{"compound": "RhSi", "space_group": "Pnma", "system": "Al on Rh's site", "method": "r²SCAN", "remark": "not checked against measurements", "relative formation energy of Al (most stable site = 0) under extreme Rh-rich conditions, at which a native defect forms at no energy cost [eV]": 4.89, "relative formation energy of Al (most stable site = 0) under extreme Si-rich conditions, at which a native defect forms at no energy cost [eV]": 0.00, "formation energy relative to the most stable Al site, at the midpoint of the chemical potential range [eV]": 1.79}
{"compound": "vanadium disilicide", "space_group": "P6222, no. 180", "system": "substitutional Al on the Si site (Al_Si)", "method": "GGA-PBEsol", "remark": "not checked against measurements", "relative formation energy of Al (most stable site = 0) under extreme V-rich conditions, at which a native defect forms at no energy cost [eV]": 0.00, "relative formation energy of Al (most stable site = 0) under extreme Si-rich conditions, at which a native defect forms at no energy cost [eV]": 1.63, "formation energy relative to the most stable Al site, at the midpoint of the chemical potential range [eV]": 0.00}